Calculated properties

| compound | case | functional | E_vac − E_VBM [eV] |
|---|---|---|---|
| stannous oxide | 2D form | PBEsol | 5.51 |